First-principles data

r2SCAN on HSE06 geometries gives the Cu-Sr pair (Cuᵢ–Sr(Hf)) in monoclinic HfO₂ (charge 0, spin 1/2, about C1 symmetry, nucleus: Hf with 7 O at 2.04 to 2.29 Å, 3.77 Å from the atom with the most spin) an integrated spin magnetization in the atom's Voronoi volume of 0.004 electrons.